Simulation summary

Calculations on the substitutional-interstitial Mo-O pair (Mo on the Cu site) in copper [No. 225] (cell with 108 lattice sites, defect–defect distance 1.90 Å, 3 bridging host atoms, O 3-fold coordinated to Cu) with RPBE on rescaled r2SCAN geometries (remark: not checked against measurements) yield a binding energy (positive if they attract) of 0.543 eV.